formula; space group; functional; atomic volume [Å3/atom]
Sr2MgNi16; R3m; DFT (r2SCAN); 13.1
monoclinic RbNaInF₅; C2/c, no. 15; DFT (r2SCAN); 17.8
Li2NiRh2O6; C2/m; r²SCAN+U; 10.0
tetragonal CdSnBi₂; I4̄2d, no. 122; r²SCAN+rVV10; 37.5
AlPo; P63/mmc; r²SCAN+rVV10; 33.7
monoclinic La₂Zn₃In₂; C2/m, no. 12; DFT (r2SCAN); 23.8
monoclinic CrGe₂Br₆; C2/m, no. 12; r²SCAN+U+rVV10; 28.4
monoclinic MnH₂Br₆; C2/c, no. 15; r²SCAN+U+rVV10; 25.6
C15H13KN2OS2; P-1; r²SCAN+rVV10; 10.8
Li3CuZr2S6; C2/m; DFT (r2SCAN); 17.7
orthorhombic Fr₃Au₄; Cmcm, no. 63; DFT (r2SCAN); 35.2
trigonal SrMgCo₂Ge₂; P3̄m1, no. 164; DFT (r2SCAN); 18.4